cubic Cu in Fm$\bar{3}$m, No. 225, Si atom adsorption on the (100) surface, unreconstructed, with the step along [011], on the vicinal (9 -1 1) surface with terraces 11.4 Å wide, one Si per 7.6 Å of step, with Si at the step, bonded to 2 Cu of the step's edge and 2 Cu of the terrace
functional: GGA-PBEsol
height above the unrelaxed step edge: 1.34 Å
offset from the unrelaxed step edge towards the lower terrace: -1.25 Å
shortest Si-Cu distance: 2.29 Å